Computed values

* C10H7Br2NO3S (P-1): r2SCAN+D3(BJ) calculated band gap Eg 2.86 eV